MACE-MPA-0 (machine-learned potential) run on trigonal InBNP [P3m1] finished: modulus of rigidity (Hill average) = 38.61 GPa, Hill-averaged Young's modulus = 99.10 GPa, stiffness matrix element C11 = 125.2 GPa, stiffness matrix element C12 = 36.42 GPa, stiffness matrix element C13 = 47.35 GPa, stiffness matrix element C33 = 190.2 GPa